Simulation summary

| Formula | Symmetry | Method | Result |
|---|---|---|---|
| intermetallic HfZrMoPd | P4mm | r2SCAN meta-GGA | mean net atomic charge of Hf from Bader analysis 1.27 e; mean net atomic charge of Zr from Bader analysis 1.28 e; mean net atomic charge of Mo from Bader analysis -1.15 e; mean net atomic charge of Pd from Bader analysis -1.40 e |
| intermetallic Ru2AuAl3 | Cmmm | r2SCAN meta-GGA | volume per atom 13.9 A^3/atom |
| Rb2MgGaSb2 | Ibam | r²SCAN+rVV10 | number of 4p electrons per rubidium atom in filled states 6.0; occupied Rb 4p band centre relative to EF -12.89 eV; number of 4s electrons per gallium atom in filled states 1.5; occupied Ga 4s band centre relative to EF -5.60 eV; number of 4p electrons per gallium atom in filled states 1.8; number of 5s electrons per antimony atom in filled states 1.7 |
| Ca2NiWO6 (calcium nickel tungsten oxide) | C2/m | r²SCAN+U shifted to the HSE06 gap | refractive index extrapolated to infinite wavelength 2.14; ε∞ 4.58; refractive index at 589 nm 2.21; Δn (long-wavelength limit) 0.020; Δn at 589 nm 0.023; Abbe's number 23 |
| C8H7Br3N2O3 | P-1 | r²SCAN+rVV10 shifted to the HSE06 gap | refractive index at 589 nm in a direction 24° from the b axis 1.58; refractive index at 589 nm in a direction 25° from the a axis 1.87; n(589 nm) at 19° from c 1.91 |
| MnHCl3 | P-1 | r²SCAN+U+rVV10 shifted to the HSE06 gap | refractive index at 589 nm in a direction 36° from the b axis 1.73; refractive index at 589 nm in a direction 32° from the a axis 1.76; refractive index at 589 nm in a direction 54° from the b axis 1.88 |
| LaGaSe3 (lanthanum gallium selenide) | C2/m | r²SCAN+rVV10 | C46 1.6 GPa |
| BiZrTaO6 | P-31c | r2SCAN meta-GGA | zz component of the Bi electric-field-gradient tensor in its principal axis system -3.85 ×10²¹ V/m²; (Vxx − Vyy)/Vzz at the Bi site 0.00; Bi NQCC (absolute value) 39.3 MHz; maximum bismuth nuclear quadrupole resonance (NQR) frequency 6.55 MHz; zz component of the Zr electric-field-gradient tensor in its principal axis system 6.04 ×10²¹ V/m²; (Vxx − Vyy)/Vzz at the Zr site 0.00 |
| C9H15F3O3 | P6_3 | r²SCAN+rVV10 shifted to the HSE06 gap | threshold energy for direct absorption of 1 per micrometer 6.91 eV; theoretical offset of the absorption onset above the band gap 0.45 eV; threshold energy for direct absorption of 10 per micrometer 8.60 eV; α_direct at λ = 589 nm 0.00 per μm; theoretical maximum power conversion efficiency of a 0.5 μm thick solar cell from direct absorption 0.0 % |
| Al2CrO5 (aluminum chromium oxide) | C2/c | r²SCAN+U | electron effective mass m* 3.50 m0 |
| C34H32N2O4 | P-1 | r²SCAN+rVV10 | NN H–N separation 1.03 Å; NN C–H separation 1.08 Å; NN C–O separation 1.25 Å; dNN(C–C) 1.36 Å |
| Mg2CoRuAs2 (magnesium cobalt ruthenium arsenide) | Ibam | r2SCAN meta-GGA | C44 42.1 GPa; C55 62.1 GPa; C66 39.1 GPa |
| NaYSe2 (sodium yttrium selenide) | R-3m | r²SCAN+rVV10 | number of 4d electrons per yttrium atom in filled states 1.8; number of 4p electrons per selenium atom in filled states 4.9; occupied Se 4p band centre relative to the VBM -1.66 eV |
| Sc2Ti2CBi2 | I4/mmm | r2SCAN meta-GGA | compression modulus 76 GPa |
| Y2IrSn | P21/m | r2SCAN meta-GGA | optical absorption per unit volume of a small spherical particle in water between 400 and 700 nm 17 μm²/μm³; optical absorption per unit volume of a small spherical particle in water between 700 and 1350 nm 5.7 μm²/μm³ |
| intermetallic Pd6Cu3Ag2 | R-3m | r2SCAN meta-GGA | volume per atom 14.5 A^3/atom |